Simulation summary

We ran DFT-r2SCAN on Ca$_{2}$PdPt$_{3}$Zn$_{4}$ (P-4m2, tetragonal) and found that its interband ε2 (3 eV) is 9.0 and its interband ε2 (5 eV) is 4.4. We ran DFT-r2SCAN on TaAgAu$_{4}$ (P4/mmm, tetragonal) and found that its interband ε2 (3 eV) is 12 and its interband ε2 (5 eV) is 6.1. We ran DFT-r2SCAN on HgIn$_{4}$SnS$_{8}$ (R3m, rhombohedral) and found that its interband ε2 (3 eV) is 6.8 and its interband ε2 (5 eV) is 8.2. When Ba$_{2}$PdAu (P4/mmm, tetragonal) is calculated with DFT-r2SCAN, the interband ε2 (0.5 eV) is 8.1, the interband ε2 (0.75 eV) is 8.0, the interband ε2 (1 eV) is 1.1, the interband ε2 (1.25 eV) is 3.1, the interband ε2 (1.5 eV) is 8.0 and the interband ε2 (2 eV) is 14. We ran r2SCAN+rVV10 on Ba2SnAs2 (P4/mbm) and found that its interband ε2 (0.5 eV) is 24, its interband ε2 (0.75 eV) is 17, its interband ε2 (1 eV) is 14, its interband ε2 (1.25 eV) is 13, its interband ε2 (1.5 eV) is 9.0 and its interband ε2 (2 eV) is 14. When Zr$_{4}$Zn$_{2}$In$_{5}$ (P2/m, monoclinic) is calculated with DFT-r2SCAN, the interband ε2 (0.5 eV) is 47, the interband ε2 (0.75 eV) is 34, the interband ε2 (1 eV) is 32, the interband ε2 (1.25 eV) is 29, the interband ε2 (1.5 eV) is 28 and the interband ε2 (2 eV) is 22. When D019 Ti$_{3}$Ga (P6$_{3}$/mmc, hexagonal) is calculated with DFT-r2SCAN, the interband ε2 (3 eV) is 15 and the interband ε2 (5 eV) is 7.1. When Mg$_{3}$Au$_{2}$Zn$_{2}$ (Cmmm, orthorhombic) is calculated with DFT-r2SCAN, the interband ε2 (3 eV) is 7.6 and the interband ε2 (5 eV) is 2.7. We ran DFT-r2SCAN on TiTaRhAu (P4mm) and found that its interband ε2 (0.5 eV) is 63, its interband ε2 (0.75 eV) is 45, its interband ε2 (1 eV) is 41, its interband ε2 (1.25 eV) is 32, its interband ε2 (1.5 eV) is 26 and its interband ε2 (2 eV) is 21. We ran DFT-r2SCAN on ScZrPd (P4mm, tetragonal) and found that its interband ε2 (0.5 eV) is 81, its interband ε2 (0.75 eV) is 51, its interband ε2 (1 eV) is 38, its interband ε2 (1.25 eV) is 31, its interband ε2 (1.5 eV) is 28 and its interband ε2 (2 eV) is 16. We ran DFT-r2SCAN on Ba$_{2}$Cu$_{7}$Al$_{12}$ (P-6, hexagonal) and found that its interband ε2 (0.5 eV) is 119, its interband ε2 (0.75 eV) is 75, its interband ε2 (1 eV) is 60, its interband ε2 (1.25 eV) is 38, its interband ε2 (1.5 eV) is 31 and its interband ε2 (2 eV) is 28. When WPt6Cu (P4/mmm) is calculated with DFT-r2SCAN, the interband ε2 (0.5 eV) is 57, the interband ε2 (0.75 eV) is 85, the interband ε2 (1 eV) is 66, the interband ε2 (1.25 eV) is 52, the interband ε2 (1.5 eV) is 45 and the interband ε2 (2 eV) is 51.